DFT results

LDA on r²SCAN+rVV10 geometries gives the 180° domain wall on (10-10) in wurtzite ZnO (the zigzag inversion boundary IDB*, at +1% biaxial strain across the polar axis) (remark: not checked against measurements) an areal energy density of the domain wall of 176.1 mJ/m² and a Peierls barrier of the domain wall per unit area of 222.2 mJ/m².
r²SCAN+rVV10 predicts that the (100) 180° DW in the tetragonal phase of PbTiO3 (remark: not checked against measurements) has an areal energy density of the domain wall of 221.6 mJ/m², a Peierls barrier of the domain wall per unit area of 137.0 mJ/m², a zero-barrier field for rigid domain-wall motion at 0 K of 5.1 MV/cm, a difference in polarization between the domains on either side of the wall of 193.3 μC cm⁻², an expansion normal to the domain wall of 0 pm and a largest Bloch-like polar displacement in the wall of 0.000 Å.
LDA on r²SCAN+rVV10 geometries predicts that the 180° domain wall on (010) in polar orthorhombic (Pca21) HfO2 (with the tetragonal pattern reversed and the polar layers shifted by half a cell, at +2% biaxial strain across the polar axis) (remark: not checked against measurements) has an areal energy density of the domain wall of 332.6 mJ/m².
r²SCAN+rVV10 predicts that the 180° domain wall on (010) in polar orthorhombic (Pca21) Hf0.982Si0.018O2 (wall type with switched tetragonal distortion and zero relative shift of the polar layers, equivalent locally to Pbca, one random distribution of the cations, 168 sites in the model) (remark: not checked against measurements) has an areal energy density of the domain wall of -37 mJ/m² and a mean barrier for the wall to move one step, held flat (with oxygen staying in its cation tetrahedron) of 544 mJ/m².
PBEsol on r²SCAN+rVV10 geometries gives the 180° domain wall parallel to (11-20) in Al0.750Sc0.125Y0.125N (wurtzite, P6_3mc) (armchair-type inversion domain boundary, one disorder realization with 240 sites) (remark: not checked against measurements) an areal energy density of the domain wall of 223 mJ/m² and an average activation energy per unit wall area for moving a flat domain wall by one step of 186 mJ/m².
r2SCAN gives the 180° domain wall on (100) in polar orthorhombic (Pca21) Hf0.5Zr0.5O2 (with the tetragonal pattern kept and the polar layers in register, cations ordered in planes that alternate along c) (remark: not checked against measurements) an areal energy density of the domain wall of 225.3 mJ/m², a domain-wall migration barrier for a one-step shift of the whole wall, with O staying in its cation tetrahedron of 104.4 mJ/m² and a change of P across the DW, with O remaining inside its cation tetrahedron of 103.7 μC cm⁻².
r²SCAN+rVV10 predicts that the 180° domain wall parallel to (11-20) in Ga0.750Sc0.250N (wurtzite, P6_3mc) (armchair-type inversion domain boundary, one disorder realization with 240 sites) (remark: not checked against measurements) has an areal energy density of the domain wall of 301 mJ/m² and an average activation energy per unit wall area for moving a flat domain wall by one step of 210 mJ/m².
r²SCAN on r²SCAN+rVV10 geometries predicts that the 180° domain wall parallel to (10-10) in Al0.741Zn0.130Hf0.130N (wurtzite, P6_3mc) (zigzag IDB*, single disorder realization, 216 sites) (remark: not checked against measurements) has an areal energy density of the domain wall of 178 mJ/m² and an average activation energy per unit wall area for moving a flat domain wall by one step of 366 mJ/m².
LDA on r²SCAN+rVV10 geometries predicts that the 180° domain wall on (010) in polar orthorhombic (Pca21) ZrO2 (with the tetragonal pattern reversed and the polar layers shifted by half a cell, strained across the polar axis by 0% along a and -1.5% along b) (remark: not checked against measurements) has an areal energy density of the domain wall of 251.8 mJ/m² and a domain-wall migration barrier for a one-step shift of the whole wall, with O staying in its cation tetrahedron of 369.1 mJ/m².
LDA on r²SCAN+rVV10 geometries gives the 180° domain wall on (11-20) in wurtzite Al0.583Y0.417N (the armchair inversion boundary, one random arrangement of 240 sites) (remark: not checked against measurements) an areal energy density of the domain wall of 155 mJ/m² and an average activation energy per unit wall area for moving a flat domain wall by one step of 157 mJ/m².
r2SCAN predicts that the 180° domain wall parallel to (31-40) in GaN (wurtzite, P6_3mc) (IDB*-type boundary kinked every 3½ cells, advancing by displacement of its kinks, biaxially strained by -2% in the plane normal to the polar axis) (remark: not checked against measurements) has an areal energy density of the domain wall of 402.3 mJ/m², a Peierls barrier of the domain wall per unit area of 179.6 mJ/m² and a difference in polarization between the domains on either side of the wall of 283.6 μC cm⁻².
r²SCAN on r²SCAN+rVV10 geometries gives the 180° domain wall on (10-10) in wurtzite Al0.833Y0.167N (the zigzag inversion boundary IDB*, one random arrangement of 216 sites) (remark: not checked against measurements) an areal energy density of the domain wall of 177 mJ/m² and an average activation energy per unit wall area for moving a flat domain wall by one step of 490 mJ/m².